Simulation summary

Crystal  Space group  System  Method  Remark  Result  observed
anatase-type ZrO2  I41/amd  -  SevenNet-0+D3(BJ) (machine-learned potential)  -  enthalpy of formation -3.4 eV atom⁻¹  ZrO2 (baddeleyite, P21/c): formation enthalpy -1100.6 kJ/mol
HfCoNiSi2  I-4m2  (100) surface, 3.7 Å film  PBE  -  density of states within about 0.2 eV of the Fermi energy 0.626 states/eV per atom  -
LiBC5  Amm2  neutral C vacancy (site 1 of 3), 28-atom cell  PBE  -  avg. 1NN radial relaxation around the defect (+ outward, − inward) 0.083 Å; maximum atomic displacement in the host lattice 0.171 Å  -
TiCoSi(0 1 0) surface  Pnma  5.5 Å film  PBEsol  -  density of states within about 0.2 eV of the Fermi energy 0.771 states/eV per atom  -
MgTaNbO6  P-421m  -  PBEsol  -  m_e* 1.94 mₑ  -
wurtzite ZnSe  P63mc  -  PBEsol  -  a-axis lattice constant 3.974 Å; lattice parameter c 6.529 Å; density ρ 5.369 g/cm^3; mean nearest-neighbour distance 2.437 Å; minimum distance between any two atoms 2.437 Å  a = 3.996, c = 6.53 Å (hexagonal), density 5.28 g/cm³ (wurtzite)
TaVC(11-20) surface  P3m1  7.6 Å film  MACE-MPA-0 (machine-learned potential)  -  specific surface energy 3.0 J/m2  -
LaNiZn  P-62m  -  PBE  -  density of states within about 0.2 eV of the Fermi energy 0.718 states/eV per atom  -
ScSbSeTe2  R3m  free-standing 2D crystal, 2 layers  PBE+D3(BJ)  -  energy of cleavage 0.8 J/m2  -
CoFe3  P4/mmm  (110) surface, 7.9 Å film  PW91  -  density of states within about 0.2 eV of the Fermi energy 0.743 states/eV per atom; spin polarization near E_F -43.90 %; maximum local spin moment 2.783 μB  -
GaBP2  R3m  neutral Ga vacancy defect (Vac_Ga), under +1% of biaxial strain in the (0001) plane ({111} on the underlying cubic axes), 28-atom cell, from the pure elements  PBE  -  defect formation enthalpy ΔH_f 2.5 eV  -
NbRu2Al  Fm-3m  -  r2SCAN  -  computed bandgap 0.0 eV  -
ZnTiAs2S8  C2  -  r2SCAN  -  computed bandgap 0.6 eV  -
Ga2AsSb(11-20) surface  R3m  4.2 Å film  r2SCAN  doubtful: it includes the strain energy of another functional's geometry  specific surface energy 0.5 J/m2  -
PbSn(1 0 0) surface  Pmma  7.1 Å film  PBEsol  -  specific surface energy 0.4 J/m2  -
Zn2SSe(11-20) surface  P3m1  7.8 Å film  r²SCAN+D3(BJ)  -  electron affinity (EA) 3.3 eV  -
YSc2InN4(1 0 0) surface  I4/mmm  9.3 Å film  r2SCAN  -  ionisation energy 3.8 eV  -
SnPbSSe(11-20) surface  P3m1  8.1 Å film  WC  doubtful: it includes the strain energy of another functional's geometry  specific surface energy 0.3 J/m2  -
Ta2BP  R-3m  neutral C interstitial, 28-atom cell, from the pure elements  MACE-MPA-0 (machine-learned potential)  -  defect formation enthalpy ΔH_f 2.4 eV  -
LaTaO4(0 1 0) surface  C2/c  11.4 Å film  PBEsol  -  specific surface energy 1.2 J/m2  -
MgGeN2  P3m1  neutral N vacancy (next to 3 Ge and 1 Mg), 36-atom cell  PBEsol  -  avg. 1NN radial relaxation around the defect (+ outward, − inward) -0.011 Å; maximum atomic displacement in the host lattice 0.057 Å  -
Si2CGe  Cm  N atom occupying a C lattice site (N_C) (site 1 of 2), 25% N  r2SCAN  -  density of states within about 0.4 eV of the Fermi energy 0.142 states/eV per atom  -
strontianite (SrCO3)  Pnma  (001) surface, 12.6 Å film  LAK  -  ionisation energy 4.8 eV  -
PbBrI  P3m1  sheet, 2 layers  rev-vdW-DF2  doubtful  electron affinity (EA) 4.5 eV  -
K8Ag2Au2BiSb3  Cm  -  PBE  -  density ρ 4.383 g/cm^3; mean nearest-neighbour distance 3.158 Å; a-axis lattice constant 15.28 Å; cell length b 10.66 Å; lattice parameter c 8.198 Å; conventional unit-cell parameter β 121.9 deg  -
YScAlN3  P2/m  -  MACE-MPA-0 (machine-learned potential)  -  cell volume per atom 12 Å³ per atom  -
Cd2Al3InO8  R-3m  -  PBE  -  m_e* 0.25 mₑ  -
Hf2TaTiSi8  Pm  -  LDA  doubtful: it includes the strain energy of another functional's geometry  E_mix (ref. HfTiSi4 and HfTaSi4, both P21/m) -3.896 meV per atom  -
TlYS2(11-20) surface  R-3m  5.9 Å film  GLLB-SC  -  computed bandgap 2.7 eV  -
Al2NP  R-3m  neutral Al vacancy defect (Vac_Al), 28-atom cell, from the pure elements  PBE  doubtful: it includes the strain energy of another functional's geometry  defect formation enthalpy ΔH_f -1.3 eV  -
In2Ga3As5  I-4m2  -  PBE  doubtful: the gap is so narrow that the bands may be crossed or inverted  computed E_g (direct) 0.131 eV  Ga0.6In0.4As (alloy, F-43m): band gap 0.9 eV (polycrystal, direct, n-type, extrapolated to 0 K, optical absorption)
graphite (C)  P63/mmc  neutral monovacancy (Vac_C) (site 2 of 2), 36-atom cell, from the pure elements  SCC-DFTB+LJ (tight binding)  doubtful: it includes the strain energy of another functional's geometry  defect formation enthalpy ΔH_f 8.1 eV  -